Calculated properties

SnC2N2Se2 (space group P-1), at 3 GPa
functional: GW (G0W0 from r²SCAN)
theoretical bandgap: 3.24 eV

tetragonal Ag$_{5}$SbO$_{4}$S (space group P4/nmm), lattice fixed to that of Ag$_{5}$SbO$_{4}$Se
functional: HSE
theoretical bandgap: 0.99 eV